formula  symmetry  system  method  result
Sc5Si3  P63/mcm, No. 193  -  r²SCAN  density of states N(E) averaged over approximately E_F ± 0.4 eV 0.600 states/eV per atom
TiNi9Zn2  P4/mmm, No. 123  neutral missing zinc atom (V_Zn), 48-atom cell  vdW-DF2  density of states N(E) averaged over approximately E_F ± 0.4 eV 1.097 states/eV per atom; spin polarization near the Fermi level -25.08 %; maximum atom-resolved spin moment 0.479 μ_B
RhPt2Cu5  I4/mmm, No. 139  -  r²SCAN  density of states N(E) averaged over approximately E_F ± 0.4 eV 0.805 states/eV per atom
HfCrP  Pnma  -  r²SCAN  density of states N(E) averaged over approximately E_F ± 0.4 eV 0.673 states/eV per atom; spin polarization near the Fermi level 35.37 %; maximum atom-resolved spin moment 1.528 μ_B
LaMnRhGe2  I-4m2, No. 119  -  r²SCAN  density of states N(E) averaged over approximately E_F ± 0.4 eV 0.484 states/eV per atom; maximum atom-resolved spin moment 3.519 μ_B
ScRhCu2  P4/mmm, No. 123  neutral missing scandium atom (V_Sc), 32-atom cell  PBEsol  density of states N(E) averaged over approximately E_F ± 0.4 eV 0.290 states/eV per atom
Ti5TaAl2C4  P-3m1, No. 164  neutral missing titanium atom (V_Ti) (site 1 of 3), 48-atom cell  r²SCAN  density of states N(E) averaged over approximately E_F ± 0.4 eV 0.358 states/eV per atom
Ba2YZrO6  C2/m, No. 12  neutral zirconium-on-barium antisite (Zr_Ba), 30-atom cell  HSE06  density of states N(E) averaged over approximately E_F ± 0.4 eV 0.457 states/eV per atom
Nb12Cu3Pb  Fm-3, No. 202  -  PBEsol  density of states N(E) averaged over approximately E_F ± 0.4 eV 1.213 states/eV per atom; mixing energy relative to Nb3Cu and Nb3Pb in the Pm-3n structure 30.59 meV/atom
TaZn3  P4/mmm, No. 123  copper-on-zinc substitution (Cu_Zn) (next to 4 Ta and 8 Zn), 1 in 24  PBEsol  density of states N(E) averaged over approximately E_F ± 0.4 eV 0.254 states/eV per atom
Nb2Al3Pt3  Pmmn, No. 59  -  HSE06  density of states N(E) averaged over approximately E_F ± 0.4 eV 0.458 states/eV per atom; polycrystalline shear modulus in the Voigt-Reuss-Hill approximation 85.31 GPa; Young's modulus (Voigt–Reuss–Hill average) 222.2 GPa; ν (Hill average) 0.302; polycrystalline longitudinal sound velocity 5.151 km/s; isotropic aggregate V_S 2.742 km/s
Mg14ZnGa  P-6m2  -  r²SCAN  density of states N(E) averaged over approximately E_F ± 0.4 eV 0.340 states/eV per atom
Zr3TiCu2Au6  I4mm, No. 107  -  PBEsol  density of states N(E) averaged over approximately E_F ± 0.4 eV 0.536 states/eV per atom; spin polarization near the Fermi level 14.45 %; maximum atom-resolved spin moment 0.509 μ_B; mixing energy relative to Zr2CuAu3 and Ti2CuAu3 in the P4mm structure 8.047 meV/atom
Zr2Ti3NbN6  Pmm2, No. 25  neutral missing nitrogen atom (V_N) (site 6 of 6), 48-atom cell  r²SCAN  density of states N(E) averaged over approximately E_F ± 0.4 eV 0.415 states/eV per atom
V3Al  Pm-3n, No. 223  iridium-on-aluminum substitution (Ir_Al), 1 in 8  PBEsol  density of states N(E) averaged over approximately E_F ± 0.4 eV 1.321 states/eV per atom; maximum atom-resolved spin moment 0.000 μ_B
δ-Pd2Al3  -  germanium-on-palladium substitution (Ge_Pd), 3.57% Ge  PBEsol  density of states N(E) averaged over approximately E_F ± 0.4 eV 0.221 states/eV per atom